PBEsol on HSE06 geometries gives tungsten replacing aluminum in wurtzite aluminum nitride (charge -1, spin 2, about Cs symmetry) (remark: sensitive to the k-mesh) a sum of Al atomic spin populations of 0.70 electrons, a sum of N atomic spin populations of 1.01 electrons and a sum of W atomic spin populations of 2.29 electrons. DD-PBE0 on HSE06 geometries gives gallium replacing aluminum complexed with chlorine replacing oxygen in α-alumina (charge 0, spin 1/2, about C1 symmetry) (remark: this charge is never the stable one) a sum of Al atomic spin populations of 0.02 electrons, a sum of Cl atomic spin populations of 0.05 electrons, a sum of Ga atomic spin populations of 0.46 electrons and a sum of O atomic spin populations of 0.47 electrons. HSE06 predicts that Al on Hf's site next to N on O's site in HfZrO4 in Pc (polar orthorhombic phase, Hf and Zr in alternate (001) planes, charge +1, spin 1/2, on the O site with 2 Hf and 1 Zr at a mean 2.11 Å, about C1 symmetry) has a sum of Al atomic spin populations of 0.00 electrons, a sum of Hf atomic spin populations of 0.01 electrons, a sum of N atomic spin populations of 0.81 electrons, a sum of O atomic spin populations of 0.18 electrons and a sum of Zr atomic spin populations of 0.00 electrons.